At the r2SCAN meta-GGA level, CrPd12Sn3 (#123) shows a magnetic moment of 0.00 μB per atom.